{"formula": "Pb₂Sn₂Se₂STe", "sg": "Pmm2", "xc": "r2SCAN", "average nearest-neighbor distance around Se (CN = 6) [Å]": 3.083}